Crystal; Case; Theory; Remark; Mean bond length of N bound to 4 cations (at the polarization's positive face) [Å]; Mean Bader charge of N bound to 4 cations (at the polarization's positive face) [e]; Mean bond length of NH2 bound to 2 cations (at the polarization's positive face) [Å]; Mean Bader charge of NH2 bound to 2 cations (at the polarization's positive face) [e]; Mean bond length of O bound to 2 cations (at the polarization's positive face) [Å]; Mean Bader charge of O bound to 2 cations (at the polarization's positive face) [e]
free-standing Hf0.5Zr0.5O2 slab (parent phase: polar orthorhombic Pca21, orientation: (001), cation layers: 6); polar axis c, Hf and Zr in alternate planes, with 2 × (O replaced by NH) on each face per 26 Å² cell, faces named by its polarization as cut; r2SCAN+rVV10; "not checked against measurements; the film left that phase as it relaxed, and what it became depends on the search"; 2.19; -1.71; 2.34; -0.68; 2.02; -1.29